First-principles data

GGA-PBE run on ZrTi2N2O (space group I4mm), (110) surface, 10.9 Å film finished: calculated band gap = 0.00 eV